Task: estimate the PET-MAD-S 1.6 (machine-learned potential) result for tetragonal Fr$_{5}$HF$_{4}$ in I4/m, #87.
Answer: VRH shear modulus G 9.50 GPa, modulus of elasticity (Hill average) 25.00 GPa, C$_{11}$ 36.04 GPa, C$_{12}$ 15.47 GPa, C$_{13}$ 14.84 GPa and C$_{33}$ 42.07 GPa

Q: What does MACE-MPA-0 (machine-learned potential) give for rhombohedral MgGeS$_{3}$ in R$\bar{3}$, #148?
A: The VRH shear modulus G is 24.10 GPa, the modulus of elasticity (Hill average) is 64.81 GPa, the C$_{11}$ is 120.2 GPa, the C$_{12}$ is 67.67 GPa, the C$_{13}$ is 38.39 GPa and the C$_{33}$ is 105.2 GPa.

Q: What does SevenNet-0 (machine-learned potential) give for orthorhombic TaPSe in Immm, #71?
A: The VRH shear modulus G is 40.07 GPa, the modulus of elasticity (Hill average) is 109.2 GPa, the isotropic Poisson ratio (VRH) is 0.363, the isotropic aggregate V$_{P}$ is 4.556 km/s, the S-wave velocity of the polycrystalline material is 2.114 km/s and the Debye temperature from elastic constants is 270.7 K.

Task: estimate the HSE06 result for orthorhombic Ba$_{2}$P in Pnnm, #58.
Answer: VRH shear modulus G 10.13 GPa, modulus of elasticity (Hill average) 26.67 GPa, isotropic Poisson ratio (VRH) 0.316, isotropic aggregate V$_{P}$ 3.210 km/s, S-wave velocity of the polycrystalline material 1.664 km/s and Debye temperature from elastic constants 154.5 K

Q: What does PBEsol give for triclinic MgZn$_{2}$In$_{2}$Se$_{6}$ in P1, #1?
A: The VRH shear modulus G is 18.26 GPa, the modulus of elasticity (Hill average) is 47.20 GPa, the highest Γ-point phonon frequency of the simulation cell is 311.3 1/cm, the ΔE$_{mix}$ vs. R3 Zn$_{3}$In$_{2}$Se$_{6}$ and R3 Mg$_{3}$In$_{2}$Se$_{6}$ is 1.085 meV atom⁻¹, the isotropic Poisson ratio (VRH) is 0.292 and the isotropic aggregate V$_{P}$ is 3.517 km/s.

Q: What does MACE-MPA-0 (machine-learned potential) give for tetragonal LaPtAsO in P4/nmm, #129?
A: The VRH shear modulus G is 30.15 GPa, the modulus of elasticity (Hill average) is 81.09 GPa, the C$_{11}$ is 155.5 GPa, the C$_{12}$ is 72.36 GPa, the C$_{13}$ is 71.93 GPa and the C$_{33}$ is 84.97 GPa.

Task: estimate the PET-MAD-S 1.6 (machine-learned potential) result for rhombohedral Pb$_{8}$SSe$_{3}$Te$_{4}$ in R$\bar{3}$m, #166.
Answer: VRH shear modulus G 21.59 GPa, modulus of elasticity (Hill average) 55.58 GPa, C$_{11}$ 71.66 GPa, C$_{12}$ 24.06 GPa, C$_{13}$ 35.53 GPa and C$_{33}$ 58.58 GPa

Q: What does r²SCAN give for monoclinic SnSi$_{3}$O$_{8}$ in C2/m, #12?
A: The VRH shear modulus G is 177.2 GPa, the modulus of elasticity (Hill average) is 439.8 GPa, the isotropic Poisson ratio (VRH) is 0.241, the isotropic aggregate V$_{P}$ is 9.975 km/s and the S-wave velocity of the polycrystalline material is 5.829 km/s.

Task: estimate the PBEsol result for cubic K$_{2}$TiTeO$_{6}$ in Fm$\bar{3}$m, #225.
Answer: VRH shear modulus G 117.4 GPa, modulus of elasticity (Hill average) 284.9 GPa, C$_{11}$ 337.9 GPa, C$_{12}$ 79.79 GPa and C$_{44}$ 110.2 GPa

Task: estimate the PET-OMat-S (machine-learned potential) result for cubic KNa$_{2}$As in Fm$\bar{3}$m, #225.
Answer: VRH shear modulus G 10.93 GPa, modulus of elasticity (Hill average) 27.66 GPa, C$_{11}$ 31.87 GPa, C$_{12}$ 13.59 GPa, C$_{44}$ 12.31 GPa and isotropic Poisson ratio (VRH) 0.266

Task: estimate the PBEsol result for hexagonal NaTlSe$_{2}$ in P$\bar{6}$m2, #187.
Answer: VRH shear modulus G 9.81 GPa, modulus of elasticity (Hill average) 26.32 GPa, C$_{11}$ 33.22 GPa, C$_{12}$ 20.90 GPa, C$_{13}$ 22.83 GPa and C$_{33}$ 58.22 GPa

Task: estimate the HISS result for orthorhombic AgAuCuVTe$_{4}$ in P222, #16.
Answer: VRH shear modulus G 12.46 GPa, modulus of elasticity (Hill average) 31.86 GPa, highest Γ-point phonon frequency of the simulation cell 289.4 1/cm, ΔE$_{mix}$ vs. P$\bar{4}$2m Ag$_{2}$CuVTe$_{4}$ and P$\bar{4}$2m Au$_{2}$CuVTe$_{4}$ -0.199 meV atom⁻¹, isotropic Poisson ratio (VRH) 0.278 and isotropic aggregate V$_{P}$ 2.534 km/s

Task: estimate the PBEsol result for hexagonal LaInAl in P6$_{3}$/mmc, #194.
Answer: VRH shear modulus G 46.45 GPa, modulus of elasticity (Hill average) 112.5 GPa, C$_{11}$ 139.5 GPa, C$_{12}$ 32.78 GPa, C$_{13}$ 46.24 GPa and C$_{33}$ 74.22 GPa

Task: estimate the PET-MAD-S 1.6 (machine-learned potential) result for monoclinic Al$_{3}$BN$_{2}$As$_{2}$ in Cm, #8.
Answer: VRH shear modulus G 69.40 GPa, modulus of elasticity (Hill average) 176.1 GPa, isotropic Poisson ratio (VRH) 0.269, isotropic aggregate V$_{P}$ 7.399 km/s, S-wave velocity of the polycrystalline material 4.162 km/s and Debye temperature from elastic constants 572.5 K

Task: estimate the EAM (force field) result for A15 Ta$_{3}$Pt.
Answer: VRH shear modulus G 51.15 GPa, modulus of elasticity (Hill average) 140.0 GPa, C$_{11}$ 301.0 GPa, C$_{12}$ 115.0 GPa, C$_{44}$ 33.49 GPa and highest Γ-point phonon frequency of the simulation cell 213.5 1/cm

Q: What does PBEsol give for Hg2Zn2S3Se in P3m1?
A: The VRH shear modulus G is 19.63 GPa, the modulus of elasticity (Hill average) is 53.31 GPa, the C$_{11}$ is 84.18 GPa, the C$_{12}$ is 47.11 GPa, the C$_{13}$ is 46.23 GPa and the C$_{33}$ is 124.7 GPa.

Q: What does PBEsol give for orthorhombic indium vanadate in Cmcm, #63?
A: The VRH shear modulus G is 41.65 GPa, the modulus of elasticity (Hill average) is 106.8 GPa, the isotropic Poisson ratio (VRH) is 0.282, the isotropic aggregate V$_{P}$ is 5.421 km/s and the S-wave velocity of the polycrystalline material is 2.985 km/s.

Task: estimate the SevenNet-0 (machine-learned potential) result for tetragonal HgZn$_{4}$Te$_{5}$ in I$\bar{4}$m2, #119.
Answer: VRH shear modulus G 13.91 GPa, modulus of elasticity (Hill average) 37.50 GPa, C$_{11}$ 63.20 GPa, C$_{12}$ 24.59 GPa, C$_{13}$ 35.43 GPa and C$_{33}$ 53.31 GPa

Q: What does MACE-MPA-0 (machine-learned potential) give for tetragonal Mo$_{2}$CuRh in I4/mmm, #139?
A: The VRH shear modulus G is 79.03 GPa, the modulus of elasticity (Hill average) is 214.2 GPa, the C$_{11}$ is 307.3 GPa, the C$_{12}$ is 249.6 GPa, the C$_{13}$ is 192.7 GPa and the C$_{33}$ is 337.4 GPa.

Q: What does r²SCAN give for monoclinic Ga$_{4}$PAs$_{3}$ in Pm, #6?
A: The VRH shear modulus G is 49.54 GPa, the modulus of elasticity (Hill average) is 122.3 GPa, the isotropic Poisson ratio (VRH) is 0.235, the Vickers hardness predicted by an empirical model is 7.480 GPa and the isotropic aggregate V$_{P}$ is 5.333 km/s.

Task: estimate the PET-OMat-S (machine-learned potential) result for IrAgSn4 in P4/mmm.
Answer: VRH shear modulus G 14.61 GPa, modulus of elasticity (Hill average) 40.68 GPa, C$_{11}$ 88.52 GPa, C$_{12}$ 70.50 GPa, C$_{13}$ 49.25 GPa and C$_{33}$ 68.77 GPa

Task: estimate the PBEsol result for triclinic MgZn$_{2}$Cd$_{2}$Te$_{5}$ in P1, #1.
Answer: VRH shear modulus G 16.63 GPa, modulus of elasticity (Hill average) 44.22 GPa, highest Γ-point phonon frequency of the simulation cell 247.2 1/cm, ΔE$_{mix}$ vs. I$\bar{4}$ MgZn$_{4}$Te$_{5}$ and I$\bar{4}$ MgCd$_{4}$Te$_{5}$ 2.183 meV atom⁻¹, isotropic Poisson ratio (VRH) 0.330 and isotropic aggregate V$_{P}$ 3.485 km/s

Q: What does PET-OMAD-S (machine-learned potential) give for rhombohedral Mg$_{2}$Pd$_{3}$Sn$_{2}$ in R3m, #160?
A: The VRH shear modulus G is 41.09 GPa, the modulus of elasticity (Hill average) is 108.0 GPa, the C$_{11}$ is 159.2 GPa, the C$_{12}$ is 79.11 GPa, the C$_{13}$ is 57.98 GPa and the C$_{33}$ is 163.7 GPa.

Task: estimate the MACE-MPA-0 (machine-learned potential) result for NbW3Al4 in Pm.
Answer: VRH shear modulus G 49.77 GPa, modulus of elasticity (Hill average) 136.9 GPa, isotropic Poisson ratio (VRH) 0.376, isotropic aggregate V$_{P}$ 4.975 km/s, S-wave velocity of the polycrystalline material 2.221 km/s and Debye temperature from elastic constants 299.4 K

Q: What does MACE-MPA-0 (machine-learned potential) give for MnFeB2 in Imm2?
A: The VRH shear modulus G is 94.36 GPa, the modulus of elasticity (Hill average) is 240.6 GPa, the isotropic Poisson ratio (VRH) is 0.275, the isotropic aggregate V$_{P}$ is 6.941 km/s, the S-wave velocity of the polycrystalline material is 3.867 km/s and the Debye temperature from elastic constants is 623.0 K.

Q: What does PET-MAD-S 1.6 (machine-learned potential) give for La4Y4BiSb3 in I4mm?
A: The VRH shear modulus G is 26.74 GPa, the modulus of elasticity (Hill average) is 68.42 GPa, the highest Γ-point phonon frequency of the simulation cell is 175.8 1/cm, the ΔE$_{mix}$ vs. P4/nmm LaYBi and P4/nmm LaYSb is 1.487 meV atom⁻¹, the isotropic Poisson ratio (VRH) is 0.279 and the isotropic aggregate V$_{P}$ is 3.654 km/s.

Task: estimate the MACE-MPA-0 (machine-learned potential) result for tetragonal Ti$_{2}$PdNi$_{3}$Al$_{2}$ in P$\bar{4}$m2, #115.
Answer: VRH shear modulus G 42.17 GPa, modulus of elasticity (Hill average) 115.7 GPa, C$_{11}$ 230.2 GPa, C$_{12}$ 80.01 GPa, C$_{13}$ 144.1 GPa and C$_{33}$ 159.2 GPa

Q: What does Stillinger-Weber (force field) give for trigonal CdHgZn$_{2}$S$_{4}$ in P3m1, #156?
A: The VRH shear modulus G is 33.16 GPa, the modulus of elasticity (Hill average) is 87.77 GPa, the C$_{11}$ is 134.2 GPa, the C$_{12}$ is 59.72 GPa, the C$_{13}$ is 56.54 GPa and the C$_{33}$ is 131.9 GPa.

Task: estimate the EAM (force field) result for tetragonal PdAuAg in I4mm, #107.
Answer: VRH shear modulus G 37.29 GPa, modulus of elasticity (Hill average) 103.2 GPa, C$_{11}$ 216.4 GPa, C$_{12}$ 100.9 GPa, C$_{13}$ 131.8 GPa and C$_{33}$ 169.4 GPa

Task: estimate the PET-OMAD-S (machine-learned potential) result for tetragonal Pt$_{2}$CuAl in P4/mmm, #123.
Answer: VRH shear modulus G 84.88 GPa, modulus of elasticity (Hill average) 222.9 GPa, C$_{11}$ 306.0 GPa, C$_{12}$ 141.4 GPa, C$_{13}$ 159.3 GPa and C$_{33}$ 259.0 GPa

Q: What does PET-MAD-S 1.6 (machine-learned potential) give for orthorhombic SnPbSi$_{2}$O$_{8}$ in Cmm2, #35?
A: The VRH shear modulus G is 114.0 GPa, the modulus of elasticity (Hill average) is 290.1 GPa, the isotropic Poisson ratio (VRH) is 0.273, the isotropic aggregate V$_{P}$ is 7.275 km/s, the S-wave velocity of the polycrystalline material is 4.066 km/s and the Debye temperature from elastic constants is 620.6 K.

Q: What does GAM give for tetragonal CdHg$_{2}$ZnTe$_{4}$ in P$\bar{4}$m2, #115?
A: The VRH shear modulus G is 13.05 GPa, the modulus of elasticity (Hill average) is 33.96 GPa, the C$_{11}$ is 48.70 GPa, the C$_{12}$ is 13.61 GPa, the C$_{13}$ is 23.01 GPa and the C$_{33}$ is 40.02 GPa.